Computed values

[HSE06] m-hafnium oxide, Ni_Hf, net spin 2 μB at charge +2 and 1 μB at charge +1 (remark: the same atoms are lower as another defect; from an extrapolated curve; such values missed their lab check): relaxation energy in charge state +2, from the equilibrium geometry of charge state +1 = 0.98 eV, Huang–Rhys factor S for relaxation in charge state +2 from the geometry of charge state +1 = 29